First-principles data

Q: What does PBEsol + Kubo-Greenwood give for boron atoms randomly occupying nitrogen lattice sites in Ta₂N (space group P-3m1) (concentration 9% on the nitrogen sublattice, 3.0 per 100 sites overall, frozen ions, orientationally averaged) (remark: not checked against measurements; the extrapolation to zero broadening is over 20% unsure)?
A: The residual resistivity is 8.2 μΩ cm and the residual resistivity per defect concentration is 2.7 μΩ cm per % of sites.